Calculated properties

[r2SCAN+rVV10] SrFeB [#129]: volume-specific absorption cross-section σ_abs/V of a small sphere in H₂O (400–700 nm) = 22 μm²/μm³, volume-specific absorption cross-section σ_abs/V of a small sphere in H₂O (700–1350 nm) = 10 μm²/μm³